Simulation summary

Calculations on orthorhombic AgAu2 [Immm] with DFT-PBEsol yield an a-axis lattice constant of 2.872 Å, a b-axis lattice constant of 4.088 Å and a c lattice constant of 8.606 Å.
With DFT-PBE, we obtain for rhombohedral In [R-3m] an a-axis lattice constant of 3.441 Å and a c lattice constant of 8.045 Å.
Calculations on P_Se (3-fold site) in triclinic Ir3Te4Se4 [P-1] (substitution level 1/12) with DFT-PBEsol yield an a-axis lattice constant of 6.079 Å, a b-axis lattice constant of 6.131 Å, a c lattice constant of 6.256 Å, a ⟨d⟩ from the doped site to its 3 NNs of 2.414 Å and a ΔV/V (per-atom volumes) of -0.768 %.
Calculations on rhombohedral TaZrC2 [R-3m] with DFT-PBE yield an a-axis lattice constant of 3.233 Å and a c lattice constant of 15.94 Å.